Calculated properties

PBEsol run on Y5ScAsS5 (P1, triclinic) finished: formation enthalpy = -2.04 eV/atom
HSE06 run on Ga2Se2Te (I41md, tetragonal) finished: formation enthalpy = -0.63 eV/atom
PET-MAD-S 1.6 (machine-learned potential) run on Ra2NaAg3Si2S8 (P2, monoclinic) finished: formation enthalpy = -1.18 eV/atom
PBEsol run on ZnCdSn2O6 (R32, rhombohedral) finished: formation enthalpy = -1.52 eV/atom
PET-OMat-S (machine-learned potential) run on CoPtSe4 (P1, triclinic) (remark: doubtful: it includes the strain energy of another functional's geometry) finished: formation enthalpy = -0.33 eV/atom
PET-OMAD-S+D3(BJ) (machine-learned potential) run on Cs2PdHgCl6 (I4/mmm) finished: formation enthalpy = -1.31 eV/atom
BLYP run on beta-strontium orthosilicate (remark: doubtful: it includes the strain energy of another functional's geometry) finished: formation enthalpy = -3.14 eV/atom [experiment: formation enthalpy = -2329 kJ/mol (monoclinic)]
PET-OMat-S (machine-learned potential) run on HfTiSSe3 (C2/m, monoclinic) (remark: doubtful: it includes the strain energy of another functional's geometry) finished: formation enthalpy = -1.25 eV/atom
OFR2 run on BaCuSi (P213, cubic) (remark: doubtful: it includes the strain energy of another functional's geometry) finished: formation enthalpy = -0.35 eV/atom
PBEsol run on SrScAgTe2Se (Cmc21, orthorhombic) finished: formation enthalpy = -1.19 eV/atom
r²SCAN+rVV10 run on Sc3PdNi2 (P4/mmm) finished: formation enthalpy = -0.63 eV/atom
PBEsol run on CdSnO3 (cadmium metastannate) (R3c, rhombohedral) finished: formation enthalpy = -1.48 eV/atom
LDA run on CdZn3S4 (Pmn21, orthorhombic) finished: formation enthalpy = -0.77 eV/atom
r2SCAN run on Ti3Nb3Pt2 (R32, rhombohedral) finished: formation enthalpy = -0.64 eV/atom
r²SCAN+D3(BJ) run on Sb6SeTe8 (C2/m, monoclinic) finished: formation enthalpy = -0.15 eV/atom
MS0 run on ZrCoGe (P4/nmm, tetragonal) (remark: doubtful: it includes the strain energy of another functional's geometry) finished: formation enthalpy = -0.78 eV/atom